First-principles data

Formula & Space group & Functional & Formation enthalpy [eV atom⁻¹] \\
\hline
Ba$_{2}$BiCoO$_{5}$ (barium bismuth cobalt oxide) & Pnma, No. 62 & r²SCAN+U & -2.08 \\